Simulation summary

Ba2O in P4/nmm, (100) surface by DFT (r2SCAN) => surface energy γ 0.29 J m⁻²
Ta6ReAu(210) in #200 by r²SCAN+rVV10 => surface energy γ 3.27 J m⁻²